Formula & Symmetry & System & Theory & Remark & Result \\
\hline
m-HfO$_{2}$ & - & Sn$_\text{Hf}$-Sn$_\text{Hf}$ associate, lowest-energy configuration for each charge state & DD-r2SCAN & the supercell may bias an open shell's anisotropy; not checked against measurements & rate of change of the formation energy with equibiaxial tensile strain in (001), charge +1, Fermi level at the top of the valence band 54 meV/%; dE_f/dε (uniaxial stress ∥ [100], tensile ε > 0, q = +1, E$_{F}$ = E$_{VBM}$) 10 meV/% \\
aqueous cleavage of the Si-O bond of the silicon oxynitride cluster model Si(NH$_{2}$)$_{2}$(OH)-OSiH$_{3}$ by HF with H$_{3}$PO$_{4}$ & - & explicit solvation by 3 extra waters, 1 molar etchant in preassociated form, associative channel & ωB97M-V/SMD//B3LYP-D4 & this method missed its lab check & electronic energy of the fourth transition state (hydrogen transfer) relative to the isolated reactants -164.5 kJ mol⁻¹; electronic energy of INT4 (adduct) relative to the separated reactants -167.2 kJ mol⁻¹; ΔE$_{TS5}$ for H transfer vs. separated reactants -157.3 kJ mol⁻¹; electronic energy change from the separated reactants to the fifth intermediate (an adduct) -158.2 kJ mol⁻¹; ΔE$_{el}$ of the sixth saddle point vs. separated reactants, Si-O breaks -137.8 kJ mol⁻¹; electronic energy of the product complex relative to the isolated reactants -160.4 kJ mol⁻¹ \\
4H-SiC & #186 & S$_\text{C}$, 4H, hex. C lattice site, uncharged & HSE06 (partly with r2SCAN force constants) + T-matrix & not checked against measurements; from a small supercell, whose images affect the defect strongly & lowest resonance frequency in phonon scattering from the phase shifts, including broad resonances 7.7 THz \\
substrate-free ZrO$_{2}$ film 8 cation layers thick, cut parallel to the (101) plane of the monoclinic P21/c crystal & - & 3 H$_{2}$O adsorbed on each surface per 42 Å² cell & LDA on r2SCAN+rVV10 geometries & the same calculation in r2SCAN+rVV10 missed its lab check & surface energy per unit area (mean of both faces, relative to the crystal and free H2O at 0 K) -0.21 J/m²; reaction energy per H$_{2}$O taken up by the bare film (negative if exothermic) -1.789 eV \\